1. aluminum antimonide (F-43m, #216): r²SCAN calculated band gap 1.44 eV [lab value: band gap = 1.63 eV (300 K)]
2. Cd₂HgSe₂S (P3m1, #156): GGA-PBE volume 28.9 Å³ per atom
3. AlAs (Imm2), neutral As vacancy, under -1.6% of biaxial strain in the (110) plane, 32-atom cell, Al-rich: MACE-MPA-0 (machine-learned potential) defect formation energy 2.11 eV
4. CoCu₂(100) surface (I4/mmm, #139), d_slab = 4.9 Å: GGA-PBEsol net moment 0.56 μB per atom
5. Hf₄S₅Se₃ (Cm, #8): MACE-MPA-0+D3(BJ) (machine-learned potential) energy of formation -1.59 eV per atom
6. TiIrSi₂ (P2₁/m, #11), neutral titanium antisite on the silicon site (6-fold site), 32-atom supercell: GGA-PBEsol mean outward shift of the defect site's first shell of neighbours 0.083 Å, largest shift of a host atom 0.135 Å
7. TiFeCl₆ (R3, #146): HSEsol largest spin moment on one atom 3.624 μB
8. CaInSb (R3m, #160): GGA-PBE (remark: doubtful) density of states within about 0.4 eV of the Fermi level 0.151 states/eV per atom
9. MoOS(100) surface (Cmmm, #65), d_slab = 13.8 Å: GGA-PBE density of states within about 0.2 eV of the Fermi level 0.593 states/eV per atom
10. Li₄Mg₂SiSn (Cmm2, #35), neutral silicon vacancy, supercell size: 32 atoms, reference: pure elements: GGA-PBE (remark: doubtful: it includes the strain energy of another functional's geometry) defect formation energy 1.70 eV
11. Cs₂TeBr₃Cl₃ (Fmm2, #42): PET-OMAD-S (machine-learned potential) shear modulus (Hill average) 5.61 GPa, Young's modulus (Hill average) 14.34 GPa, highest zone-centre vibration of the computed cell 255.3 cm⁻¹, energy of mixing from Cs2TeCl6 and Cs2TeBr6 in the Fm-3m structure 3.170 meV/atom, Poisson's ratio (Hill average) 0.279, longitudinal speed of sound in a polycrystal 2.129 km/s
12. GeSi₅N₈ (I-4, #82), neutral silicon vacancy (site 1 of 2), 28-atom supercell: LDA net spin moment of the cell 4 μB, largest spin moment on one atom 0.467 μB
13. face-centered cubic titanium(110) surface, d_slab = 11.5 Å: GGA-PBEsol work function 3.39 eV [lab value: Ti (P63/mmc): work function = 4.17 eV (photoelectric)]
14. CeAsS(100) surface (P4/nmm, #129), d_slab = 5.9 Å: GGA-PBE net moment 0.11 μB per atom
15. low cristobalite (silicon dioxide), (100) surface, d_slab = 12.7 Å: non-SCC DFTB (tight binding) surface energy 1.11 J/m² [lab value: SiO2 (phase not stated): mean surface energy = 0.2577 J/m² (powder, filler surface in air, sum of dispersion and polar components, gravimetric wetting measurement)]
16. Ca₂SiCO₆ (R32, #155), sodium atom occupying a calcium lattice site, 25% Na substitution: LAK net spin moment of the cell 1 μB, largest spin moment on one atom 0.192 μB